At the HSE06 level, SnCs2GeBr3Cl3 (Pmmm) (remark: doubtful: it includes the strain energy of another functional's geometry) shows a ΔH_mix relative to Cs2SnGeBr6 (P4/mmm) and Cs2SnGeCl6 (P4/mmm) of -7.432 meV per atom.

At the PBEsol level, SnCs2GeBrCl5 (Pmmm) (remark: doubtful: the cell and its end members may not have kept one structure) shows a ΔH_mix relative to Cs2SnGeBr6 (P4/mmm) and Cs2SnGeCl6 (P4/mmm) of -3.402 meV per atom.